DFT results

Task: estimate the r2SCAN+rVV10//rev-vdW-DF2 result for dissociation of adsorbed HI into adsorbed H and I on Si-terminated NiSi2(111) precovered with 6.9 I per nm² (periodic surface cell of 1.15 square nanometres) (remark: not checked against measurements; an adsorbed state may be short-lived).
Answer: surface reaction energy ΔE, each adsorbate in its own cell -1.07 eV

Q: What does optB88-vdW//rev-vdW-DF2 give for CH3Cl on the mixed aluminum/ruthenium-terminated RuAl (110) surface (remark: the same calculation in rev-vdW-DF2 missed its lab check)?
A: The energy of adsorption (negative = exothermic) is -0.70 eV and the E_f [CH4(g)/HCl(g)/H2(g) reference] is 0.13 eV.

Q: What does r2SCAN give for the S–C complex (S_Ge–C_Ge) in Ge (at the measured lattice, charge +1, C3v symmetry, local vibrational mode: the 2nd highest of 2)?
A: The ¹²C→¹³C isotope shift of the harmonic frequency for the defect's C atom is -10.3 cm-1.

Q: What does HSE06 give for the W–Mg complex (W_Hf–Mg_Hf) in monoclinic HfO2 (P2_1/c) (ground-state configuration in each charge state) (remark: not checked against measurements)?
A: The (2−/−) charge transition level above the VBM is 4.00 eV, the pressure coefficient of the energy separation from the VBM up to the (-1/-2) level is 18 meV/GPa and the pressure derivative of the (-1/-2) level depth below the conduction-band minimum is -18 meV/GPa.

Q: What does harmonic transition-state theory on rev-vdW-DF2 give for the decomposition of SiHCl3* to SiHCl2* + Cl* over Co/Si-terminated CoSi(100) in the presence of coadsorbed CH2CHCH2 (3.4 nm⁻²) (periodic surface cell of 1.17 square nanometres) (remark: this method missed its lab check on clean surfaces' barriers; the layer rearranges into a higher form than its reference, and a lower one may exist; the barrier may be too high, as the path starts above the reactants' lowest state; the barrier may be too low, as DFT didn't follow the whole path)?
A: The base-10 logarithm of the forward reaction rate constant in s⁻¹ at 200 °C is 4.7, the base-10 logarithm of the forward reaction rate constant in s⁻¹ at 300 °C is 6.1, the base-10 logarithm of the forward reaction rate constant in s⁻¹ at 400 °C is 7.0 and the log10(k_rev/s⁻¹) at 300 °C, per site at unit coverages is 2.9.

Task: estimate the PBEsol on HSE06 geometries result for interstitial H (charge +1; at the interface at the C face (000-1) of 4H-SiC; nearest its centre are H at 0.0 Å, N at 1.0 Å and O at 2.0 Å) in a stack of SiO2/4H-SiC structure (polar faces) after nitridation (remark: atoms' shifts narrowly missed their lab check; one small model of the interface).
Answer: initial-state contribution to the defect-induced Si 2p binding-energy shift of an atom 2.5 Å from the defect's center 0.87 eV, initial-state contribution to the defect-induced O 1s binding-energy shift of an atom 2.6 Å from the defect's center 0.58 eV, initial-state contribution to the defect-induced O 1s binding-energy shift of an atom 2.8 Å from the defect's center 0.60 eV, initial-state contribution to the defect-induced Si 2p binding-energy shift of an atom 2.9 Å from the defect's center 0.61 eV, initial-state contribution to the defect-induced C 1s binding-energy shift of an atom 3.0 Å from the defect's center 0.51 eV and initial-state contribution to the defect-induced C 1s binding-energy shift of an atom 3.1 Å from the defect's center 0.61 eV

Task: estimate the r2SCAN on r2SCAN+rVV10 geometries result for a free-standing (001) slab of antipolar orthorhombic (Pbca) Hf0.5Zr0.5O2 with 6 cation layers (2 NH-for-O substitution(s) per 53 Å² surface cell on each side, layer-by-layer Hf/Zr ordering, indices of the 10.0 × 5.2 × 5.1 Å bulk cell) (remark: not checked against measurements).
Answer: surface energy per unit area (mean of both faces, relative to the crystal and free NH3 and H2O at 0 K) 2.6 J m⁻², excess energy over the bulk monoclinic (P21/c) polymorph and free NH3 and H2O molecules at 0 K 744.5 meV per cation and relative energy of the parent bulk polymorph, referenced to bulk monoclinic P21/c 41.3 meV per cation

Q: What does ωB97M-V/C-PCM//B3LYP-D4 with no outer waters give for the H⁺-coupled one-electron reduction of aqueous [MoOCl2(OH)3]²⁻ to [MoCl2(OH)4]²⁻ (remark: the same calculation in ωB97M-V/SMD missed its lab check)?
A: The E⁰ vs. standard hydrogen electrode is -0.15 V.

Task: estimate the ωB97M-V/SMD//B3LYP-D4 result for the aqueous cleavage of the Si-H bond of Si(SiH3)3-H (a cluster model of silicon) by HF (4 further explicit waters, etchant at 1 mol/L, associative path) (remark: this method missed its lab check).
Answer: electronic energy of the pre-reaction complex with respect to the separated reactants -21.8 kJ mol⁻¹, adduct-intermediate electronic energy measured from the reactants at infinite separation 24.3 kJ mol⁻¹, TS2 electronic energy referenced to the free reactants (Si-H bond-breaking and H-transfer step) 41.6 kJ mol⁻¹ and electronic energy change from the isolated reactants to the product complex -61.7 kJ mol⁻¹

Task: estimate the LAK on r2SCAN geometries result for a Ga atom (neighbours O at 1.84, 1.85, 1.90 and 2.11 Å; H at 1.76 Å; nearest metal Ga at 2.88 Å; 1.76 Å from the defect) at interstitial H (charge -1; as H on metal; nearest metals Ga at 1.8 Å, In at 1.9 Å, In at 3.0 Å, In at 3.6 Å and In at 3.7 Å) in amorphous In-Ga mixed oxide with a molar In-to-Ga ratio of 1:1 (remark: such values missed their lab check; a learned potential made the glass; usually not the lowest form at this charge; includes a lasting rearrangement of the glass).
Answer: ⁷¹Ga C_Q -17.4 MHz and asymmetry parameter η of the electric field gradient tensor 0.72

Q: What does r2SCAN give for an O atom (bonded to 1 Ga and 3 Zn at 1.88 to 2.00 Å) in amorphous In-Ga-Zn oxide (In:Ga:Zn = 1:3:6) (defect-free, quenched sample 5) (remark: such values missed their lab check; a learned potential made the glass)?
A: The ¹⁷O QCC (C_Q) is -2.92 MHz and the asymmetry parameter η of the electric field gradient tensor is 0.37.

Task: estimate the r2SCAN result for CuAl2 (I4/mcm) (C16 structure, uniaxial tension along [100], all other stress components relaxed).
Answer: length of the most stretched Al–Al bond at 0% tensile strain 3.069 angstrom, length of the most stretched Al–Al bond at 1% tensile strain 3.082 angstrom, length of the most stretched Al–Al bond at 2.5% tensile strain 3.104 angstrom, length of the most stretched Al–Al bond at 5% tensile strain 3.141 angstrom, length of the most stretched Al–Al bond at 7.5% tensile strain 3.182 angstrom and length of the most stretched Al–Al bond at 8.1% tensile strain 3.198 angstrom